Calculated properties

Crystal & Symmetry & Method & Remark & Mixing enthalpy with respect to Fm3̄m Li₂O and Fm3̄m Li₂S [meV atom⁻¹] \\
\hline
Li8SO3 & Pm-3m & rSCAN & doubtful: it includes the strain energy of another functional's geometry & 117.5 \\